Calculated properties

Crystal  Case  Functional  Remark  Effective coordination number in cation layer 7, counted from the surface with the higher vacuum level  Effective coordination number in cation layer 8, counted from the surface with the higher vacuum level
t-HfO2 (110) slab in vacuum (P42/nmc, 8 cation layers)  indexed on a 3.6 × 3.6 × 5.2 Å cell, bare  r²SCAN+rVV10  not checked against measurements; it may have no barrier to the lower form; only metastable  6.3  4.9